Simulation summary

ScHf$_{2}$V in Pmm2, #25 was studied in PET-OMat-S (machine-learned potential), where its ΔE$_{f}$ equals 0.2 eV atom⁻¹.

ReVS₄ in P-6m2 was studied in r²SCAN+rVV10 (remark: doubtful: it includes the strain energy of another functional's geometry), where its ΔE$_{f}$ equals -0.7 eV atom⁻¹.

ordered Mg$_{0.5}$Hg$_{0.5}$O in P3m1, #156 was studied in r²SCAN, where its ΔE$_{f}$ equals -1.5 eV atom⁻¹.

Within r²SCAN, HfNbO4 in Cmmm is found to have a ΔE$_{f}$ of -3.2 eV atom⁻¹.

NaLiSnMoO$_{6}$ in R3, #146 was studied in GGA-PBEsol, where its ΔE$_{f}$ equals -1.9 eV atom⁻¹.

Within GGA-PBE, NaPSSe in R3m, #160 is found to have a ΔE$_{f}$ of -0.4 eV atom⁻¹.

Within LDA, GeSn$_{4}$C in Imm2, #44 is found to have a ΔE$_{f}$ of 0.6 eV atom⁻¹.

Within PET-MAD-S 1.6 (machine-learned potential), TiNb$_{2}$MoN$_{4}$ in P3m1, #156 is found to have a ΔE$_{f}$ of -1.2 eV atom⁻¹.

Within GGA-PBEsol, Sn2CdSeTe2 in P3m1 is found to have a ΔE$_{f}$ of -0.3 eV atom⁻¹.

Within PET-OMAD-S (machine-learned potential), AgPd$_{2}$Sn in F$\bar{4}$3m, #216 is found to have a ΔE$_{f}$ of -0.3 eV atom⁻¹.

Within GGA-PBE, ordered Sn$_{0.5}$Ge$_{0.25}$Si$_{0.25}$O$_{2}$ in Pmmm, #47 is found to have a ΔE$_{f}$ of -1.7 eV atom⁻¹.

ordered Mg$_{0.5}$Zn$_{0.5}$Br$_{2}$ in Cmmm, #65 was studied in GGA-PBE, where its ΔE$_{f}$ equals -1.2 eV atom⁻¹.

Co$_{4}$InBi in P$\bar{6}$m2, #187 was studied in r²SCAN, where its ΔE$_{f}$ equals 0.5 eV atom⁻¹.

ordered LiTa$_{0.5}$Nb$_{0.5}$O$_{3}$ in R$\bar{3}$, #148 was studied in revPBE (remark: doubtful: it includes the strain energy of another functional's geometry), where its ΔE$_{f}$ equals -2.5 eV atom⁻¹.

Experiment gives GaP (cubic, F-43m) a formation enthalpy of -102 kJ/mol, or -0.529 eV/atom. wurtzite GaP in P63mc was studied in r²SCAN (remark: doubtful: it includes the strain energy of another functional's geometry), where its ΔE$_{f}$ equals -0.5 eV atom⁻¹.

Within PBEsol+D3(BJ), SnZnTe$_{2}$ in R$\bar{3}$m, #166 (remark: doubtful: it includes the strain energy of another functional's geometry) is found to have a ΔE$_{f}$ of -0.2 eV atom⁻¹.

Within LAK, PbZnTe$_{2}$ in Pmn2$_{1}$, #31 (remark: doubtful: it includes the strain energy of another functional's geometry) is found to have a ΔE$_{f}$ of -0.4 eV atom⁻¹.

Within PET-MAD-S 1.6 (machine-learned potential), AgCuHgI4 in P222 is found to have a ΔE$_{f}$ of -0.4 eV atom⁻¹.

Within GGA-PBEsol, CsTaS3 in P63mc is found to have a ΔE$_{f}$ of -1.2 eV atom⁻¹.

Ta$_{5}$Ge$_{3}$ in P6$_{3}$/mcm, #193 was studied in PET-OMat-S (machine-learned potential), where its ΔE$_{f}$ equals -0.3 eV atom⁻¹.

CdSn$_{4}$SeTe$_{4}$ in I4mm, #107 was studied in GGA-PBEsol (remark: doubtful: it includes the strain energy of another functional's geometry), where its ΔE$_{f}$ equals -0.3 eV atom⁻¹.

Within revPBE+D3(BJ), Mg2GeSiN4 in Pc (remark: doubtful: it includes the strain energy of another functional's geometry) is found to have a ΔE$_{f}$ of -1.0 eV atom⁻¹.

AlAg in Pm$\bar{3}$m, #221 was studied in GGA-PBE, where its ΔE$_{f}$ equals 0.0 eV atom⁻¹.

Within optB88-vdW, ordered TiSi$_{0.5}$Ge$_{0.5}$ in Pmmm, #47 is found to have a ΔE$_{f}$ of -0.4 eV atom⁻¹.

As measured, SiC (phase not stated) has a formation enthalpy of -15 kcal/mol (298 K). wurtzite carborundum (initialized in the wurtzite phase) was studied in PET-OMat-S (machine-learned potential) (remark: doubtful: it includes the strain energy of another functional's geometry), where its ΔE$_{f}$ equals -0.3 eV atom⁻¹.

PbTaP$_{2}$Cl in Ima2, #46 was studied in GGA-PBEsol, where its ΔE$_{f}$ equals -0.3 eV atom⁻¹.

PbSi$_{7}$C$_{4}$Ge$_{4}$ in P3m1, #156 was studied in SevenNet-l3i5 (machine-learned potential), where its ΔE$_{f}$ equals 0.4 eV atom⁻¹.

Sr2ZrRuO6 in I4/m was studied in GGA-PBEsol, where its ΔE$_{f}$ equals -2.7 eV atom⁻¹.

Within SevenNet-l3i5 (machine-learned potential), LiCaAuAl in F-43m is found to have a ΔE$_{f}$ of -0.4 eV atom⁻¹.

RbY2CuS4 in Cmcm was studied in GGA-PBEsol, where its ΔE$_{f}$ equals -1.7 eV atom⁻¹.

ordered TaS$_{1.5}$Se$_{0.5}$ in P3m1, #156 was studied in SCAN (remark: doubtful: it includes the strain energy of another functional's geometry), where its ΔE$_{f}$ equals -1.1 eV atom⁻¹.

Fe3AlB6O15 in R3 was studied in PBE+U, where its ΔE$_{f}$ equals -2.5 eV atom⁻¹.